Calculated properties

r²SCAN+rVV10 run on one Na atom on free-standing monolayer 1H-MoS2 with two neighbouring S vacancies in the upper face, where it lands from below (remark: this method missed its lab check) finished: out-of-plane position relative to the sheet centre plane = -3.61 Å
r²SCAN run on InGaZnO4 in a low-density amorphous state at 4.75 g/cm³, In atom (bonded to 5 O; 3.68 Å from the defect) at an O vacancy (charge 0; the missing O was bonded to 3 In; nearest metals In at 1.7 Å, In at 1.9 Å, In at 2.0 Å, Zn at 3.1 Å and Zn at 3.4 Å) (remark: such values missed their lab check, which had only other elements; a learned potential made the glass) finished: C_Q (e²qQ/h) of ¹¹⁵In = 404 MHz, quadrupole asymmetry parameter η = 0.51
r²SCAN+rVV10 + harmonic transition-state theory on rescaled rev-vdW-DF2 geometries and vibrations run on H diffusion from a deeper to a shallower site at Al/Rh-terminated RhAl(110), 1.3 hydrogen atoms nm⁻², deeper (2.15–4.3 Å) to shallow (≤ 2.15 Å) subsurface site, each the most stable in its range, no quantum tunneling (remark: not checked against measurements) finished: log₁₀(k/s⁻¹) at 200 °C = 10.9, log₁₀(k/s⁻¹) at 300 °C = 11.3, log₁₀(k/s⁻¹) at 400 °C = 11.5
PBEsol (partly with r²SCAN force constants) + T-matrix and Boltzmann transport run on wurtzite BeO (P63mc), Mg on Be's site, charge -2, no free-carrier scattering, 1e20 defects/cm³ (remark: the same calculation in r2SCAN missed its lab check on dopants that give free carriers) finished: mode-averaged phonon scattering rate at 3 THz due solely to defect-induced mass disorder = 0.17 ns⁻¹, mode-averaged phonon scattering rate at 4 THz due solely to defect-induced mass disorder = 0.61 ns⁻¹, mode-averaged phonon scattering rate at 6 THz due solely to defect-induced mass disorder = 4.8 ns⁻¹, mode-averaged phonon scattering rate at 8 THz due solely to defect-induced mass disorder = 31 ns⁻¹, mode-averaged phonon scattering rate at 12 THz due solely to defect-induced mass disorder = 41 ns⁻¹, mode-averaged phonon scattering rate at 16 THz due solely to defect-induced mass disorder = 65 ns⁻¹
r²SCAN run on non-crystalline In-Ga oxide of metal composition In:Ga = 1:1, In atom (bonded to 5 O; 2.50 Å from the defect) at an O vacancy (charge +2; the missing O was bonded to 4 In; nearest metals In at 2.1 Å, In at 2.2 Å, In at 2.5 Å, In at 2.7 Å and Ga at 3.7 Å) (remark: such values missed their lab check, which had only other elements; a learned potential made the glass; the sign means little, as η is near 1) finished: C_Q (e²qQ/h) of ¹¹⁵In = 212 MHz, quadrupole asymmetry parameter η = 0.93
DD-PBE0 on HSE06 geometries run on Si2N2O (Cmc21), O on N's site next to a vacancy of Si, charge -2, spin 1/2, about C1 symmetry, nucleus: Si with 2 O at 1.65 to 1.67 Å and 2 N at 1.66 to 1.75 Å, part of the defect, 1.66 Å from the atom with the most spin (remark: the isotropic part lacks core polarization) finished: ²⁹Si Fermi contact term = 24.2 MHz, axial component b of the ²⁹Si hyperfine tensor (A∥ = a + 2b) = -2.63 MHz
transition-state theory on optB88-vdW//r²SCAN+rVV10 run on a-SiO2 with a surface OH coverage of 4.1 per nm², reaction Ru(tmm)(CO)3 → Ru(tmm)(CO)2* + CO (Ru(tmm)(CO)3 = tricarbonyl(trimethylenemethane)ruthenium) at a full inhibitor layer of butyltrihydroxysilane (bound by Si(nBu)(OH)3 + H* → SiC4H11O2* + H2O; 2.8 per nm²), less one molecule per cell,, A = 1.45 nm², P = 10 Pa (remark: not checked against measurements; one patch of a glass that a learned potential made; the slab has a lower form; with estimated vibrations) finished: log10 of the net rate per site in s⁻¹ at 150 °C, ignoring competing reactions = -11.8, log10 of the net rate per site in s⁻¹ at 250 °C, ignoring competing reactions = -9.8, log10 of the net rate per site in s⁻¹ at 350 °C, ignoring competing reactions = -8.5
r²SCAN+rVV10 run on Ge(100)-p(2×2) + 1.6 Br/nm², adsorbed on the bare buckled-dimer surface, removal of one surface atom as GeBr2(g), surface area of 1.28 nm² per cell (remark: not checked against measurements; an upper bound) finished: E_removal (easiest site found, any ligands from the surface) = 3.98 eV
rev-vdW-DF2 run on bond cleavage in SiH2Cl2* yielding SiHCl2* and H* on the Ni/Si-terminated (111) facet of NiSi decorated with Si adatoms at 2.6 nm⁻², in-plane cell area 1.16 nm² (remark: this method missed its lab check on clean surfaces' barriers) finished: barrier height from the adsorbed reactant to the transition state = 0.30 eV, activation barrier for the back reaction starting from separately adsorbed products = 0.99 eV, apparent activation energy relative to the gas-phase reactant = -0.10 eV
scalar-relativistic Hartree-Fock run on pair of neutral Xe and Ba atoms in vacuum, lowest electronic state found, unrestricted calculation (remark: unlike r2SCAN's) finished: N↑ − N↓ at 0.7 Å separation = 0.00, N↑ − N↓ at 0.8 Å separation = 6, N↑ − N↓ at 1.1 Å separation = 2, N↑ − N↓ at 1.2 Å separation = 2, N↑ − N↓ at 1.3 Å separation = 2, N↑ − N↓ at 1.4 Å separation = 4
BEEF-vdW on rev-vdW-DF2 geometries run on bare Au(111), ordered monolayer of the phosphonic acid C4H11O3P (R-PO(OH)2 → RPO3H* + ½ H2, R = butyl), 3.92 molecules per nm², 2 per cell (remark: not checked against measurements; without the herringbone reconstruction) finished: monolayer formation energy per molecule from the uncoated substrate and the vapor (negative values favorable) = -0.18 eV, bare-surface work function Φ_0 = 5.39 eV
r²SCAN run on amorphous In-Ga-Zn-O (In:Ga:Zn = 1:3:2), Ga atom (bonded to 5 O and 1 H; to 4 O without the defect; 1.55 Å from the defect) at an O vacancy holding one H (charge -1; as H on metal; the missing O was bonded to 1 In, 1 Ga and 2 Zn; nearest metals Ga at 1.5 Å, Zn at 1.9 Å, Zn at 2.6 Å, In at 2.7 Å and Ga at 3.6 Å) (remark: such values missed their lab check; a learned potential made the glass; it may ionize in a larger cell; metals trap two of the electrons, and in HSE06 such forms are almost never as stable as charge +1) finished: ⁷¹Ga NMR quadrupolar coupling parameter C_Q = 7.2 MHz, quadrupole asymmetry parameter η = 0.53